First-principles data

formula	system	method	remark	result
gas-phase reaction SiBr3N(CH3)2 → CH3NCH2 + SiHBr3	-	r2SCAN-D4//PBE0-D3(BJ)	the same calculation in ωB97M-V missed its lab check on main-group barriers	ΔH‡ at 298 K for one step 289.5 kJ mol⁻¹
gas-phase protolysis Ru(EtCp)2 + HCOOH → Ru(EtCp)(HCOO) + EtCpH	EtCpH: 1-ethylcyclopentadiene	r2SCAN-D4//ωB97X-D3(BJ)	the same calculation in ωB97M-V missed its lab check on activation energies; the saddle lies below the separated products	ΔH‡ (298 K, singlet path, vs. separated reactants) 150.7 kJ mol⁻¹
the gas-phase reaction Si3H8 + NH3 → SiH2(SiH3)(NH2) + SiH4	-	CCSD(T)//PBE0-D3(BJ)	not checked against measurements; the barrier from the reactants' complex may be much higher	one-step enthalpic barrier at 298 K, measured from the isolated reactants 159.8 kJ mol⁻¹
gas-phase CH3OH activation by Ir(acac)(CO) via oxidative addition to form IrH(CH3O)(acac)(CO)	acac: acetylacetonate	ωB97M-V//ωB97X-D3(BJ)	this method missed its lab check on activation energies	ΔH‡ (298 K, singlet path, vs. separated reactants) -48.1 kJ mol⁻¹
gas-phase reaction In(nBu)Cl2 → InHCl2 + C4H8	C4H8: 1-butene	CCSD(T)//PBE0-D3(BJ)	not checked against measurements	enthalpy of activation, ΔH‡, at T = 298 K for one step 190.6 kJ mol⁻¹
gas-phase reaction BiMe3 + NH3 → BiMe2(NH2) + CH4	-	r2SCAN-D4//PBE0-D3(BJ)	not checked against measurements; the barrier from the reactants' complex may be much higher	one-step enthalpic barrier at 298 K, measured from the isolated reactants 159.1 kJ mol⁻¹
gas-phase reaction GeMe3(NEt2) → GeHMe3 + EtN=CHMe	-	CCSD(T)//PBE0-D3(BJ)	not checked against measurements	enthalpy of activation, ΔH‡, at T = 298 K for one step 316.3 kJ mol⁻¹
the gas-phase reaction MoH2Cp2 + Si(OH)4 → MoH2(OSi(OH)3)Cp + CpH	second reactant: a molecular model of a silanol, in a model with no Si-H; surface modeled: silica	PBE0-D3(BJ)//ωB97X-D3(BJ)	not checked against measurements; the saddle lies below the separated products; part of the path wasn't followed, so the barrier may be higher	ΔH‡ (298 K, singlet path, vs. separated reactants) 141.6 kJ mol⁻¹
gas-phase reaction In(OiPr)3 + NH3 → In(NH2)(OiPr)2 + iPrOH	-	ωB97M-V//PBE0-D3(BJ)	not checked against measurements; the saddle lies below the separated products; the reactants first form a complex; the barrier from the reactants' complex may be much higher	one-step enthalpic barrier at 298 K, measured from the isolated reactants -37.3 kJ mol⁻¹; activation Gibbs energy ΔG‡ at 298 K and 1 bar for a single step, with separated reactants as the zero of energy 7 kJ mol⁻¹; activation Gibbs energy ΔG‡ at 500 K and 1 bar for a single step, with separated reactants as the zero of energy 38 kJ mol⁻¹; activation Gibbs energy ΔG‡ at 700 K and 1 bar for a single step, with separated reactants as the zero of energy 67 kJ mol⁻¹
gas-phase reaction InMe2(dmp) + HF → InMeF(dmp) + CH4	dmp: 3-dimethylaminopropyl	r2SCAN-D4//PBE0-D3(BJ)	not checked against measurements; the barrier from the reactants' complex may be much higher	one-step enthalpic barrier at 298 K, measured from the isolated reactants -5.2 kJ mol⁻¹
gas-phase protolysis WOCl4 + (CH3)3CNH2 → WO((CH3)3CNH)Cl3 + HCl	-	PW6B95-D3(BJ)//ωB97X-D3(BJ)	the same calculation in ωB97M-V missed its lab check on activation energies	ΔH‡ (298 K, singlet path, vs. separated reactants) 24.3 kJ mol⁻¹
silyl-transfer reaction AlH(CH3)2 + SiH4 → AlH(SiH3)(CH3) + CH4 in the gas phase	-	ωB97M-V//ωB97X-D3(BJ)	not checked against measurements	ΔH‡ (298 K, singlet path, vs. separated reactants) 135.8 kJ mol⁻¹
gas-phase reaction WO2HBr → WO2 + HBr	-	r2SCAN-D4//PBE0-D3(BJ)	not checked against measurements; the saddle lies below the separated products	enthalpy of activation, ΔH‡, at T = 298 K for one step 322.1 kJ mol⁻¹
homogeneous gas reaction WOF4 + SiH4 → WH(SiH3O)F4 (addition route)	-	PW6B95-D3(BJ)//ωB97X-D3(BJ)	not checked against measurements	ΔH‡ (298 K, singlet path, vs. separated reactants) 100.9 kJ mol⁻¹
gas-phase reaction Ti(OEt)4 + H2O → Ti(OH)(OEt)3 + EtOH	-	r2SCAN-D4//PBE0-D3(BJ)	not checked against measurements; the saddle lies below the separated products; the barrier from the reactants' complex may be much higher	one-step enthalpic barrier at 298 K, measured from the isolated reactants -2.0 kJ mol⁻¹
silyl-transfer reaction WBr5 + SiH4 → W(SiH3)Br4 + HBr in the gas phase	-	r2SCAN-D4//ωB97X-D3(BJ)	not checked against measurements; a structure keeps a stray imaginary mode; strong spin-orbit coupling is left out	activation enthalpy at 298 K relative to the separated reactants on the doublet surface 95.9 kJ mol⁻¹